DFT results

| crystal | space group | system | theory | remark | result |
|---|---|---|---|---|---|
| ordered Hg0.25Zn0.75Se | Pmn21, #31 | Se-on-Hg antisite | r²SCAN+rVV10 with HSE06 band edges | further charges may be stable | (+/0) donor level above the valence band 0.29 eV; donor ionization energy (+/0) 1.40 eV; (0/2−) transition level above the valence band 1.44 eV; (0/2−) transition level below the conduction band 0.25 eV |
| CuY3GeS7 | P63, #173 | vacancy on the Ge sublattice | r²SCAN with HSE06 band edges | further charges may be stable | (2+/+) double donor level above the valence band 1.03 eV; (2+/+) double donor level below the conduction band 1.83 eV; (+/0) donor level above the valence band 1.15 eV; donor ionization energy (+/0) 1.71 eV; (0/2−) transition level above the valence band 1.23 eV; (0/2−) transition level below the conduction band 1.63 eV |
| Zn2SiO4 | Pbca | (001) surface, ending in 2 O over Zn, from the bulk band edges | DFT-r2SCAN | - | IP 7.60 eV |
| LaZnIn5 | P4/mmm | (100) surface, ending in half a plane of In over LaZnIn2 | DFT-r2SCAN | - | specific surface energy 0.63 J/m^2 |
| Hg3Se2Cl2 | I213 | Se vacancy, in the growth that favours it most | r²SCAN+rVV10 with HSE06 band edges | further charges may be stable | formation energy with the Fermi level at midgap 0.90 eV |
| ordered Ga0.25Al0.75As | P-43m, #215 | H interstitial, optimal growth conditions for forming the defect | r²SCAN with HSE06 band edges | - | formation energy at the VBM for charge state +1 1.11 eV; formation energy at the VBM for charge state -1 3.16 eV |
| (111)-oriented Al3Hf2 surface | Fdd2, #43 | top layer HfAl, then Hf | DFT-r2SCAN | - | E_vac − E_F 4.11 eV |
| LaCu0.75Al0.25O3 | R-3c, #167 | substitutionally disordered alloy | DFT-r2SCAN | - | E_f -2.59 eV per atom |
| Li4SrP2 | R-3m | V on Li's site, site 6c at 0 0 0.14 | r²SCAN with HSE06 band edges | - | (2+/+) double donor level above the valence band 0.61 eV; (2+/+) double donor level below the conduction band 1.04 eV; (+/0) donor level above the valence band 1.27 eV; donor ionization energy (+/0) 0.38 eV; acceptor ionization energy (0/−) 1.54 eV; (0/−) acceptor level below the conduction band 0.11 eV |
| (10-14)-oriented Pt3Ba surface | R-3m, #166 | top layer Pt, then BaPt | DFT-r2SCAN | - | specific surface energy 1.10 J/m^2 |
| WYB4 | Pbam, #55 | Al incorporated on the B sublattice, Wyckoff site 4h, x = 0.21, y = 0.81, z = 0.5, growth conditions giving the lowest defect formation energy | r²SCAN with HSE06 band edges | - | formation energy with the Fermi level at midgap 2.30 eV |
| (10-14)-oriented ilmenite-type manganese metastannate surface | - | top layer O, then 2 O, from the bulk band edges | r²SCAN+U | - | IP 6.28 eV |